{"formula": "H4N2TeZn", "sg": "P21, #4", "case": "neutral missing H atom (site 3 of 4), 32 atoms per supercell, pure elements as reference", "xc": "hybrid DFT (HSE06)", "formation enthalpy [eV]": 1.82}
{"formula": "InMgRh4Zn2", "sg": "P4/mmm, #123", "case": "substitutional Au on the Mg site, 1/4 substitution", "xc": "DFT-LDA", "mean density of states in a window of roughly ±0.4 eV centred on EF [states/eV per atom]": 0.576}
{"formula": "(11-20) Al3CuY2 surface", "sg": "P3m1, #156", "case": "8.9 Å thick layer", "xc": "hybrid DFT (HSE06)", "WF [eV]": 3.91}
{"formula": "CN3V2W2", "sg": "Fmm2, #42", "case": "neutral missing N atom (next to 4 V and 2 W), 24 atoms per supercell, pure elements as reference", "xc": "DFT (r2SCAN)", "formation enthalpy [eV]": 3.52}
{"formula": "CrMoTa4", "sg": "P4/mmm, #123", "case": "neutral Ta on the Mo site, 24 atoms per supercell, pure elements as reference", "xc": "SevenNet-l3i5 (machine-learned potential)", "formation enthalpy [eV]": 0.56}
{"formula": "hexagonal close-packed rubidium", "case": "neutral vacancy, 36 atoms per supercell, pure elements as reference", "xc": "MACE-MPA-0 (machine-learned potential)", "formation enthalpy [eV]": 0.18, "experimental value": "Rb (Im-3m): vacancy formation energy 0.27 eV"}
{"formula": "(10-10) AlPdTi surface", "sg": "P63/mmc, #194", "case": "11.5 Å thick layer", "xc": "hybrid DFT (HSE06)", "WF [eV]": 4.89}
{"formula": "Al2Cu2Ni", "sg": "R3m, #160", "case": "substitutional Sn on the Al site (next to 6 Al and 6 Cu), 1/14 substitution", "xc": "r2SCAN-L", "mean density of states in a window of roughly ±0.4 eV centred on EF [states/eV per atom]": 0.483}
{"formula": "Mg2Au2Ag3", "sg": "C2/m", "case": "(100) surface, 8.8 Å film", "xc": "DFT (r2SCAN)", "WF [eV]": 3.57}
{"formula": "AlN6Sc5", "sg": "Pmmm, #47", "case": "neutral O interstitial defect, 48 atoms per supercell, pure elements as reference", "xc": "mBEEF", "remark": "doubtful: it includes the strain energy of another functional's geometry", "formation enthalpy [eV]": -0.19}
{"formula": "Hf2Se10Sn2Zr", "sg": "P-3m1, #164", "case": "neutral Zr on the Sn site, calculated in a cell of 45 atoms", "xc": "DFT-LDA", "calculated HOMO-LUMO gap [eV]": 0.030}
{"formula": "neptunyl fluoride", "sg": "R-3m, #166", "case": "ultrathin sheet, number of layers: 2", "xc": "HSE06+D3(BJ)", "IP [eV]": 9.63}
{"formula": "ZrI2", "case": "sheet", "xc": "WC", "IP [eV]": 3.90}
{"formula": "(111) Cl6ReTl2 surface", "sg": "Fm-3m, #225", "case": "11.2 Å thick layer", "xc": "DFT (r2SCAN)", "remark": "not the ground state", "total magnetic moment per atom [Bohr magnetons per atom]": 0.33}
{"formula": "BaSrAg2Zn2", "sg": "P-3m1", "case": "neutral Sr vacancy, 24-atom cell", "xc": "optB88-vdW", "mean density of states in a window of roughly ±0.4 eV centred on EF [states/eV per atom]": 0.638}
{"formula": "epsilon-tantalum nitride", "sg": "P-62m, #189", "case": "substitutional Ni on the Ta site (6-fold site), 1/18 substitution", "xc": "DFT (r2SCAN)", "mean density of states in a window of roughly ±0.4 eV centred on EF [states/eV per atom]": 0.156, "spin polarization near the Fermi level [%]": 6.36, "net spin magnetization integrated over the cell [μB]": 1.139, "maximum atom-resolved spin moment [μB]": 1.017}